DFT results

Compound; Case; Method; Remark; Energy change on adsorption of the intact molecule (negative if bound) [eV]
amorphous Si3N4 with 4.3 NH2 and 4.3 NH per nm²; "HfCl4 adsorbed on a full inhibitor layer of pivalic acid (bound by tBuCOOH + NH2* → C5H9O2* + NH3; 3.4 per nm²), less one molecule per cell,, 1.16 nm² cell"; ωB97M-V//r²SCAN+rVV10; "not checked against measurements; one patch of a glass that a learned potential made; the slab has a lower form"; -1.71
α-cristobalite SiO2(101) surface with 4.9 NH2 groups per nm²; RuO4 adsorbed, lateral cell area: 1.63 nm²; rev-vdW-DF2//r²SCAN+rVV10; "not checked against measurements; the slab has a lower form; the surface is metastable, as it has a lower form"; -0.34
bare Mo(110); "bis(tert-butylimido)bis(dimethylamido)molybdenum adsorbed on a full inhibitor layer of (dimethylamino)trimethylsilane (bound by SiMe3(NMe2) → SiC5H14N* + ½ H2; 2.0 per nm²), less one molecule per cell,, 1.54 nm² cell"; rev-vdW-DF2//r²SCAN+rVV10; not checked against measurements; -2.80
bare Ru(0001) slab; diethyl disulfide adsorbed, lateral cell area: 1.01 nm²; RPBE//r²SCAN+rVV10; not checked against measurements; 0.57
amorphous Al2O3 surface with an OH density of 7.2 nm⁻²; "HfCl4 adsorbed on a full inhibitor layer of bis(dimethylamino)dimethylsilane (bound by SiMe2(NMe2)2 + H* → SiC4H12N* + C2H7N; 1.8 per nm²), less one molecule per cell,, lateral cell area: 1.11 nm²"; HSE06-D3(BJ)//r²SCAN+rVV10; "not checked against measurements; includes a rearrangement of the surface; one patch of a glass that a learned potential made; the slab has a lower form"; -2.85
OH-terminated a-HfO2 (6.7 groups/nm²) with MoCl5 dissociatively chemisorbed as MoCl4* + Cl*; H2 adsorbed, lateral cell area: 1.19 nm²; ωB97M-V//r²SCAN+rVV10; "not checked against measurements; one patch of a glass that a learned potential made"; -0.07
bare W(110) slab; "tricarbonyl(trimethylenemethane)ruthenium adsorbed on a full inhibitor layer of trimethoxy(propyl)silane (bound by Si(nPr)(OMe)3 → SiC5H13O2* + CH2O* + ½ H2; 2.0 per nm²), less one molecule per cell,, lateral cell area: 1.48 nm²"; r²SCAN+rVV10; "not checked against measurements; the adsorbed molecule has taken so much charge that it has all but reacted; the reference layer relaxed to a lower form"; -4.55
bare Cu(111) slab; "tricarbonyl(trimethylenemethane)ruthenium adsorbed on a full inhibitor layer of 1,3-dimethylimidazol-2-ylidene (bound by IMe → C5H7N2* + ½ H2; 3.4 per nm²), lateral cell area: 1.48 nm²"; r²SCAN+rVV10; not checked against measurements; -0.48
TiN(100) (clean surface); "(2,4-dimethylpentadienyl)(ethylcyclopentadienyl)ruthenium adsorbed on a full inhibitor layer of ethanol (bound by EtOH → C2H5O* + ½ H2; 6.7 per nm²), lateral cell area: 1.78 nm²"; optB88-vdW//r²SCAN+rVV10; not checked against measurements; -0.74
amorphous TiO2 surface with an OH density of 4.1 nm⁻²; "TiCl4 adsorbed on a full inhibitor layer of bis(dimethylamino)dimethylsilane (bound by SiMe2(NMe2)2 + H* → SiC4H12N* + C2H7N; 2.0 per nm²), less one molecule per cell,, lateral cell area: 1.46 nm²"; optB88-vdW//r²SCAN+rVV10; "not checked against measurements; one patch of a glass that a learned potential made"; -1.08